{"formula": "a free-standing (0001) film of 6 cation layers cut from wurtzite (P63mc) ZnO", "case": "2×2 cell, with 2 × (OH⁻ added on the positive face and H⁺ added on the negative face) per 36 Å² cell", "xc": "r²SCAN+rVV10", "remark": "not checked against measurements", "percent change in the distance between cation planes 1 and 2 with respect to the bulk (counting from the positively polarized surface) [%]": 0.9, "percent change in the distance between cation planes 2 and 3 with respect to the bulk (counting from the positively polarized surface) [%]": 0.1, "percent change in the distance between cation planes 3 and 4 with respect to the bulk (counting from the positively polarized surface) [%]": 0.4, "percent change in the distance between cation planes 4 and 5 with respect to the bulk (counting from the positively polarized surface) [%]": 0.3, "percent change in the distance between cation planes 5 and 6 with respect to the bulk (counting from the positively polarized surface) [%]": 0.6}